DFT results

Compound & Symmetry & System & Method & Remark & Result \\
\hline
substitutional Co at the Ru site of the Σ5 (310)[001] symmetric tilt grain boundary in CsCl-type RuAl & - & 1 solute atom per 0.84 nm² & PBEsol & not checked against measurements & E$_{seg}$,min (from a substitutional site in bulk RuAl, negative if bound) 0.34 eV \\
β-Si3N4(0001) with 6.0 NH2 and 6.0 NH per nm² & - & adsorbed product of the step Mo(CO)6 → Mo(CO)5* + CO, coverage 0.67 per nm² & r2SCAN on r2SCAN+rVV10 geometries & the product may have lower forms & vacuum level (VL) shift due to the adsorbate, referenced to the adsorbate-free surface 1.34 eV \\
alpha-quartz SiO2 & P3221 & Sn on Si's site, charge -1, spin 1/2, about C1 symmetry, nucleus: O with 1 Si at 1.59 Å and 1 Sn at 2.03 Å, 2.03 Å from the atom with the most spin & PBEsol on HSE06 geometries & a lower, rearranged state exists & ¹⁷O Fermi contact term -114 MHz; ¹⁷O dipolar hyperfine coupling T (A∥ = a$_{iso}$ + 2T) -27.7 MHz; quadrupolar coupling constant χ of oxygen-17 3.47 MHz; spin density integrated over the atom's Voronoi cell 0.180 electrons \\
amorphous TiO2 with 4.1 OH per nm² & - & reaction Hf(MeCp)2Me2 → Hf(MeCp)2Me* + Me* (Hf(MeCp)2Me2 = dimethylbis(methylcyclopentadienyl)hafnium), 1.46 nm² cell, gas at 10 Pa & transition-state theory on optB88-vdW//r2SCAN+rVV10 & r2SCAN+rVV10 missed its lab check on sticking probabilities; a lower path may exist; one patch of a glass that a learned potential made; the saddle may be that of another motion; with estimated vibrations & base-10 logarithm of the unimolecular rate constant from the adsorbed state in s⁻¹ at 250 °C 4.8 \\
slab model of the orthorhombic Pca21 HfO$_2$ (111) surface (free-standing, 5 cation layers) & - & c-axis polarization, 4 HF added to each side of the slab, in-plane cell area 45 Å² & one-shot HSE06 on r2SCAN+rVV10 orbitals and geometries & not checked against measurements; includes the effect of the field from its faces' net charge & slab energy in excess of the bulk crystal and free HF at 0 K, divided by the total area of both surfaces -0.744 J m⁻²; energy with respect to the bulk monoclinic (P21/c) phase and isolated HF at 0 K -136.8 meV per cation; adsorption energy per HF relative to the bare film (negative if favorable) -1.473 eV \\
H-terminated Ge(110) (one H per surface Ge atom) & - & etch step (*Ge)(*GeH)2GeH + H2O(g) + H2O(g) → (*Ge)(*GeH)2Ge(OH) + H2(g) + H2O(g) (H2O replacing H, with a second H2O as the proton's relay), 1.36 nm² supercell & r2SCAN+rVV10 & this method missed its lab check on barriers & E$_{act}$ (adsorbed reactants → TS) 1.61 eV; ΔE$_{TS}$ vs. isolated reactants 1.08 eV; activation energy of the reverse reaction starting from the adsorbed products 1.55 eV \\
GeCl$_3$(OSiH$_3$) → GeCl$_2$(OSiH$_3$) + Cl (gas phase) & - & - & PBE0-D3(BJ)//ωB97X-D3(BJ) & not checked against measurements & bond dissociation energy at 0 K 3.82 eV \\
gas-phase reaction Mo(CO)5 + Si(OH)2(OSiH3)2 → MoH(OSi(OH)(OSiH3)2)(CO)5 & - & second reactant: a molecular model of a geminal silanol; surface modeled: silica & PBE0-D3(BJ)//ωB97X-D3(BJ) & not checked against measurements & ΔH$_r$(T = 298 K) -7.9 kJ mol⁻¹ \\
zinc-blende AlSb & - & point defect Cr$_\text{Al}$, dopant-favourable growth limit, (Δμ_Cr, Δμ_Al) = (-0.13, -0.31) eV with respect to the elements & r2SCAN+rVV10 with HSE06 band edges & not checked against measurements & defect formation energy of the +1 charge state for E$_F$ at the valence band edge 1.35 eV; defect formation energy of the 0 charge state for E$_F$ at the valence band edge 1.64 eV; defect formation energy of the -1 charge state for E$_F$ at the valence band edge 2.46 eV; defect formation energy of the -2 charge state for E$_F$ at the valence band edge 3.91 eV; defect formation energy at mid-gap 1.58 eV \\
Si(100)-(2×1) surface with every surface dimer terminated by one Cl per atom & - & etch step (*Ge)2SiCl2 + Cl2(g) → (*Ge)SiCl3 + *GeCl (Cl2 breaking the Si-Ge back bond; once the site has reacted with 1 Cl2; Ge in place of two of the site's Si neighbours), surface unit cell of 1.18 nm² & rev-vdW-DF2//r2SCAN+rVV10 & r2SCAN+rVV10 missed its lab check on barriers; a lower path may exist; includes the strain of a crowded layer & E(TS) − E(adsorbed state) 0.49 eV; ΔE$_{TS}$ (relative to the separated reactants) 0.34 eV; reverse activation barrier, E$_a$,rev 2.69 eV; highest overall barrier between any state and a later state on the energy profile 0.49 eV \\
breakup of surface-bound Rh(CH$_2$CHCH$_2$)$_3$ into adsorbed Rh(CH$_2$CHCH$_2$)$_2$ and CH$_2$CHCH$_2$ fragments on the (111) face of rhodium already carrying 3.8 NH per square nanometer & - & 1.57 nm² surface supercell & optB88-vdW//rev-vdW-DF2 & the same calculation in rev-vdW-DF2 missed its lab check on clean surfaces' barriers; any barrier to entering the layer is left out; only an estimate, as no saddle converged & E$_{TS}$ relative to the gas-phase reactant -0.60 eV \\
gas-phase dissociation TeMe(SiH3) → TeMe + SiH3 & - & - & CCSD(T)//ωB97X-D3(BJ) & not checked against measurements & bond dissociation energy at 0 K 2.56 eV \\